First-principles data

monoclinic HfZrPd2Ge2 (Cm) by HSE06 (remark: doubtful: it includes the strain energy of another functional's geometry) => ΔE_mix vs. P63mc ZrPdGe and P63mc HfPdGe -1.362 meV atom⁻¹